Computed values

crystal	system	functional	remark	ν̃_harm [1/cm]	harmonic wavenumber after deuteration (H → D) [1/cm]
a-SiO₂ terminated by OH at an areal density of 4.1 nm⁻²	band of the torsion of OH bonded to Si (one mode per cell) at the reacting site after the step O-H* + O-MoOCl3* → (O)2MoOCl2* + HCl (earlier: MoOCl4 binds at O-H and loses Cl as HCl), 1.5 nm² supercell	r²SCAN+rVV10	such values missed their lab check in r2SCAN+rVV10; one small patch, and a learned potential made the glass; the product may have lower forms; less sure, as it couples to atoms that were held	475	363